Computed values

According to PBEsol on HSE06 geometries, C on O's site next to Ga on Zr's site in monoclinic ZrO2 in P21/c (charge +2, spin 1/2, on the O site with 3 Zr at a mean 2.09 Å, about C1 symmetry, nucleus: Zr with 6 O at 2.02 to 2.28 Å and 1 C at 2.68 Å, 2.68 Å from the atom with the most spin) (remark: the isotropic part is numerically unsure by about 3 MHz; the isotropic part lacks core polarization) has an isotropic ⁹¹Zr hyperfine coupling a of -8.20 MHz.
According to hybrid DFT (HSE06), the lanthanum-yttrium pair (La_Hf–Y_Hf) in ZrHfO4 in No. 7 (polar orthorhombic phase, Hf and Zr in alternate (001) planes, charge -1, spin 1/2, about C1 symmetry, nucleus: Zr with 7 O at 2.04 to 2.30 Å, 4.04 Å from the atom with the most spin) (remark: this charge is never the stable one; the isotropic part is numerically unsure by about 3 MHz; the isotropic part lacks core polarization) has an isotropic ⁹¹Zr hyperfine coupling a of -15.2 MHz.
According to PBEsol on HSE06 geometries, Al on Si's site in ZrSiO4 in I41/amd (charge 0, spin 1/2, about Cs symmetry, nucleus: Zr with 8 O at 2.07 to 2.30 Å, 2.22 Å from the atom with the most spin) (remark: a lower, rearranged state exists; the isotropic part is numerically unsure by about 3 MHz; the isotropic part lacks core polarization) has an isotropic ⁹¹Zr hyperfine coupling a of 4.97 MHz.
According to r2SCAN on HSE06 geometries, substitutional zirconium on the magnesium site (Zr_Mg) in periclase (MgO) (charge +1, spin 1/2, about D4h symmetry, nucleus: Zr with 6 O at 2.10 to 2.18 Å, part of the defect and with the most spin) (remark: hardly checked against measurements for such a metal; much of the isotropic part may be the PAW potential's error; the isotropic part is numerically unsure by about 3 MHz; the orbital term is left out, and may be large; the isotropic part lacks core polarization; in a test radical the isotropic part was over 25% off the all-electron value) has an isotropic ⁹¹Zr hyperfine coupling a of 139 MHz.